Calculations on Mg3Y2P4 (magnesium yttrium phosphide) (space group No. 215) (lattice parameters set to Mg3Y2As4 values) with mBJ yield a m_e* of 0.55 m₀.

Calculations on WReTe4 (tungsten rhenium telluride) (space group No. 187) with DFT-PBE yield a N(E) within ~0.2 eV of E_F of 0.597 states/eV per atom.

Calculations on Ge2Si3C3Sn2 (space group No. 160) ((0001) biaxial strain, ε = +2%) with DFT-PBEsol yield a lattice parameter a of 3.662 angstrom, a c lattice constant of 44.31 angstrom, a crystallographic density D_x of 4.870 g/cc, a mean nearest-neighbour distance of 2.106 angstrom, a shortest Sn–X distance (X in the first shell) of 2.184 angstrom and a longest Sn bond length in the first coordination shell of 2.229 angstrom.

With DFT-PBE, we obtain for wurtzite SiC ((0001) biaxial strain, ε = +1%) a lattice parameter a of 3.122 angstrom, a c lattice constant of 5.063 angstrom, a crystallographic density D_x of 3.117 g/cc, a mean nearest-neighbour distance of 1.907 angstrom, a shortest Si–X distance (X in the first shell) of 1.907 angstrom and a longest Si bond length in the first coordination shell of 1.909 angstrom. In experiments on unstrained SiC (2H wurtzite, P63mc), the density is 3.2 g/cm³ (single crystal, X-ray density, X-ray diffraction). In experiments on unstrained SiC (2H, P63mc), a = 3.076, c = 5.058 Å.

With vdW-DF-C09, we obtain for ScAlN2 (space group P4/mmm) (+1.5% shear strain between [100] and [001]) a m_e* of 0.21 m₀.

With DFT (r2SCAN), we obtain for FeGa4 (space group Im-3m) (remark: doubtful) a N(E) within ~0.4 eV of E_F of 0.696 states/eV per atom.

Calculations on O3-NaScO2 (space group R-3m) (+2.4% uniaxial strain along [0001], other dimensions held) with DFT-PBE yield an elastic strain energy of 3.253 meV atom⁻¹ and a σ_uniaxial (tensile > 0) of 3.873 GPa.

Calculations on AlMoN2 (aluminum molybdenum nitride) (space group No. 164) with DFT-PBEsol yield a heat of formation of -0.88 eV atom⁻¹.

Calculations on BaPdO2 (barium palladium oxide) (space group No. 123) with DFT (LDA) yield a heat of formation of -1.99 eV atom⁻¹.

Calculations on CuGaF4 (copper gallium fluoride) (space group No. 166) with SevenNet-0 (machine-learned potential) yield a heat of formation of -1.84 eV atom⁻¹.

With PET-OMAD-S (machine-learned potential), we obtain for Y2ScGaN4 (space group P4mm) (remark: without LO-TO splitting) a highest optical phonon frequency at Γ of 735 cm^-1.

Calculations on BaPI (space group Cc) (+2.4% biaxial strain in the (010) plane, other dimensions held) with PET-OMat-S (machine-learned potential) (remark: without LO-TO splitting) yield a highest optical phonon frequency at Γ of 176 cm^-1.